{"compound": "HfZrO4", "space_group": "Pc", "system": "W on Hf's site next to interstitial O, polar orthorhombic phase, Hf and Zr in alternate (001) planes, charge +1, spin 1/2, about C1 symmetry, nucleus: Zr with 8 O at 2.13 to 2.46 Å, 4.4 Å from the atom with the most spin", "method": "r2SCAN on HSE06 geometries", "remark": "not checked against measurements; this charge is never the stable one", "⁹¹Zr quadrupole coupling constant CQ [MHz]": 14.8}
{"compound": "monoclinic ZrO2", "space_group": "P21/c", "system": "N on O's site next to Sc on Zr's site, charge +1, spin 1/2, on the O site with 3 Zr at a mean 2.09 Å, about C1 symmetry, nucleus: Zr with 7 O at 2.08 to 2.28 Å, 3.14 Å from the atom with the most spin", "method": "PBEsol on HSE06 geometries", "⁹¹Zr quadrupole coupling constant CQ [MHz]": -44.7, "net spin within the atom's Voronoi cell [electrons]": 0.010}
{"compound": "zircon-type ZrSiO₄", "system": "V_Zr–P_Si center, charge 0, spin 1/2, about C1 symmetry, nucleus: Zr with 8 O at 1.97 to 2.38 Å, 2.38 Å from the atom with the most spin", "method": "HSE06", "remark": "this charge is never the stable one", "⁹¹Zr quadrupole coupling constant CQ [MHz]": -49.1, "ηQ": 0.73, "net spin within the atom's Voronoi cell [electrons]": -0.009, "Ns↑ − Ns↓ in the atom's PAW sphere [electrons]": -0.002, "integrated p spin density inside the atomic PAW sphere [electrons]": -0.001, "Nd↑ − Nd↓ in the atom's PAW sphere [electrons]": -0.006}